1. CsKI2 (space group P-3m1): MACE-MPA-0 (machine-learned potential) volume 53.0 Å^3/atom
2. tetragonal SbFeO3 (space group P4mm): rev-vdW-DF2 volume 12.8 Å^3/atom
3. monoclinic CSi7 (space group Cm), (001) biaxial strain, ε = -0.75%: PET-OMat-S (machine-learned potential) volume 17.3 Å^3/atom
4. trigonal Ga3SbAs2 (space group P3m1): DFT (LDA) volume 24.0 Å^3/atom
5. orthorhombic Al4GaIn2P7 (space group Imm2): PET-OMAD-S (machine-learned potential) volume 21.7 Å^3/atom
6. orthorhombic ordered PdGe0.5Si0.5 (space group Pmc21), -2% [001] uniaxial strain: MACE-MPA-0 (machine-learned potential) volume 15.4 Å^3/atom
7. TiGe2O6 (space group C2): DFT-PBEsol volume 15.1 Å^3/atom
8. Ti3C2 MXene (space group P63/mmc), at 6 GPa: DFT-PBEsol volume 11.6 Å^3/atom
9. rhombohedral AlCu2Ag2 (space group R3m), +2.4% [0001] uniaxial strain: EAM (force field) volume 15.3 Å^3/atom
10. cubic NbTiSr2O6 (space group Fm-3m): PET-MAD-S 1.6 (machine-learned potential) volume 12.6 Å^3/atom
11. monoclinic GaCuSeTe (space group Cc): MACE-MPA-0 (machine-learned potential) volume 25.4 Å^3/atom
12. cubic ordered InP0.5As0.5 (space group F-43m): PET-OMAD-S (machine-learned potential) volume 26.8 Å^3/atom
13. monoclinic TiGeSi4N8 (space group Pm): DFT-PBEsol volume 11.3 Å^3/atom
14. orthorhombic ordered Hf0.25Ti0.75O2 (space group Cmmm), -0.75% [010] uniaxial strain: GFN1-xTB (tight binding) volume 9.6 Å^3/atom
15. tetragonal ZrNbO4 (space group P-4m2), (001) biaxial strain, ε = -2.4%: DFT-PBEsol volume 10.3 Å^3/atom
16. monoclinic CoTiGeSi3 (space group C2): DFT-PBE volume 13.6 Å^3/atom